With HSE06 hybrid DFT, we obtain for the vacancy-zinc pair (V_In–Zn_In) in bixbyite In₂O₃ (charge -1, spin 1/2, on the In site with 6 O at a mean 2.18 Å and the In site with 6 O at a mean 2.19 Å, about C1 symmetry, nucleus: In with 5 O at 2.09 to 2.20 Å, 3.36 Å from the atom with the most spin) an indium-115 quadrupole coupling constant eQV_zz/h of 315 MHz, a η_EFG of 0.27, a Voronoi atomic spin population ρ of 0.000 electrons, a spin-up minus spin-down s occupation in the atom's PAW sphere of -0.001 electrons and an atomic d spin population ρd (PAW sphere) of 0.001 electrons.